Simulation summary

| formula | space group | case | method | magnetic moment [μB per atom] |
|---|---|---|---|---|
| CdMn2ZnTe4 | Cm | -1% biaxial strain in the (001) plane | DFT-PBEsol | 1.25 |